* ScIn₃S₆ (space group R3): r2SCAN meta-GGA largest eigenvalue of κ_lat (r2SCAN, phonon BTE, T = 300 K) 3.09 W/mK